{"formula": "two-atom system of uncharged Cd and Cs in free space", "case": "lowest electronic state found, unrestricted calculation", "xc": "scalar-relativistic r2SCAN", "S² expectation value at an internuclear distance of 0.35 Å": 0.75, "S² expectation value at an internuclear distance of 0.4 Å": 0.76, "S² expectation value at an internuclear distance of 0.45 Å": 0.75, "S² expectation value at an internuclear distance of 0.5 Å": 3.76, "S² expectation value at an internuclear distance of 0.6 Å": 4.76, "S² expectation value at an internuclear distance of 0.7 Å": 8.75}
{"formula": "two-atom system of uncharged O and K in free space", "case": "lowest electronic state found, unrestricted calculation", "xc": "scalar-relativistic r2SCAN", "S² expectation value at an internuclear distance of 0.35 Å": 0.75, "S² expectation value at an internuclear distance of 0.4 Å": 0.75, "S² expectation value at an internuclear distance of 0.45 Å": 0.75, "S² expectation value at an internuclear distance of 0.5 Å": 0.75, "S² expectation value at an internuclear distance of 0.6 Å": 0.75, "S² expectation value at an internuclear distance of 0.7 Å": 0.75}
{"formula": "an isolated pair of neutral He and Y atoms", "case": "lowest electronic state found, spin-unrestricted", "xc": "scalar-relativistic r2SCAN", "S² expectation value at an internuclear distance of 3.5 Å": 1.20}
{"formula": "two-atom system of uncharged O and Cs in free space", "case": "lowest electronic state found, unrestricted calculation", "xc": "scalar-relativistic r2SCAN", "S² expectation value at an internuclear distance of 0.2 Å": 3.75, "S² expectation value at an internuclear distance of 0.25 Å": 3.75, "S² expectation value at an internuclear distance of 0.3 Å": 0.75, "S² expectation value at an internuclear distance of 0.35 Å": 0.75, "S² expectation value at an internuclear distance of 0.4 Å": 0.76, "S² expectation value at an internuclear distance of 0.45 Å": 0.76}
{"formula": "an isolated pair of neutral C and Cl atoms", "case": "lowest electronic state found, spin-unrestricted", "xc": "scalar-relativistic r2SCAN", "S² expectation value at an internuclear distance of 0.8 Å": 0.75, "S² expectation value at an internuclear distance of 0.9 Å": 0.75, "S² expectation value at an internuclear distance of 1 Å": 0.75, "S² expectation value at an internuclear distance of 1.1 Å": 0.76, "S² expectation value at an internuclear distance of 1.2 Å": 0.76, "S² expectation value at an internuclear distance of 1.3 Å": 0.76}
{"formula": "an isolated pair of neutral Y and Ba atoms", "case": "lowest electronic state found, spin-unrestricted", "xc": "scalar-relativistic r2SCAN", "S² expectation value at an internuclear distance of 1.4 Å": 8.76, "S² expectation value at an internuclear distance of 1.5 Å": 8.76, "S² expectation value at an internuclear distance of 1.6 Å": 3.76, "S² expectation value at an internuclear distance of 1.8 Å": 3.76, "S² expectation value at an internuclear distance of 2 Å": 3.77, "S² expectation value at an internuclear distance of 2.2 Å": 3.77}
{"formula": "an isolated pair of neutral Kr and Sb atoms", "case": "lowest electronic state found, spin-unrestricted", "xc": "scalar-relativistic r2SCAN", "S² expectation value at an internuclear distance of 0.7 Å": 3.76, "S² expectation value at an internuclear distance of 0.8 Å": 0.76, "S² expectation value at an internuclear distance of 0.9 Å": 0.76, "S² expectation value at an internuclear distance of 1 Å": 0.76, "S² expectation value at an internuclear distance of 1.1 Å": 0.76, "S² expectation value at an internuclear distance of 1.2 Å": 0.76}
{"formula": "two-atom system of uncharged Ge and Sr in free space", "case": "lowest electronic state found, unrestricted calculation", "xc": "scalar-relativistic r2SCAN", "S² expectation value at an internuclear distance of 2.2 Å": 2.01, "S² expectation value at an internuclear distance of 2.4 Å": 2.59, "S² expectation value at an internuclear distance of 2.6 Å": 2.57}
{"formula": "an isolated pair of neutral Li and Sc atoms", "case": "lowest electronic state found, spin-unrestricted", "xc": "scalar-relativistic r2SCAN", "S² expectation value at an internuclear distance of 0.7 Å": 2.01, "S² expectation value at an internuclear distance of 0.8 Å": 2.01, "S² expectation value at an internuclear distance of 0.9 Å": 2.02, "S² expectation value at an internuclear distance of 1 Å": 2.03, "S² expectation value at an internuclear distance of 1.1 Å": 2.04, "S² expectation value at an internuclear distance of 1.2 Å": 2.07}
{"formula": "an isolated pair of neutral N and Pd atoms", "case": "lowest electronic state found, spin-unrestricted", "xc": "scalar-relativistic r2SCAN", "S² expectation value at an internuclear distance of 0.45 Å": 3.76, "S² expectation value at an internuclear distance of 0.5 Å": 3.76, "S² expectation value at an internuclear distance of 0.6 Å": 0.77, "S² expectation value at an internuclear distance of 0.7 Å": 0.76, "S² expectation value at an internuclear distance of 0.8 Å": 0.76, "S² expectation value at an internuclear distance of 0.9 Å": 0.76}
{"formula": "an isolated pair of neutral V and I atoms", "case": "lowest electronic state found, spin-unrestricted", "xc": "scalar-relativistic r2SCAN", "S² expectation value at an internuclear distance of 0.7 Å": 2.01, "S² expectation value at an internuclear distance of 0.8 Å": 2.01, "S² expectation value at an internuclear distance of 0.9 Å": 2.00, "S² expectation value at an internuclear distance of 1 Å": 2.01, "S² expectation value at an internuclear distance of 1.1 Å": 6.01, "S² expectation value at an internuclear distance of 1.2 Å": 6.08}
{"formula": "two-atom system of uncharged Al and Au in free space", "case": "lowest electronic state found, unrestricted calculation", "xc": "scalar-relativistic r2SCAN", "S² expectation value at an internuclear distance of 0.25 Å": 2.02, "S² expectation value at an internuclear distance of 0.3 Å": 2.01, "S² expectation value at an internuclear distance of 0.35 Å": 2.01, "S² expectation value at an internuclear distance of 0.4 Å": 2.01, "S² expectation value at an internuclear distance of 0.45 Å": 2.01, "S² expectation value at an internuclear distance of 0.5 Å": 2.01}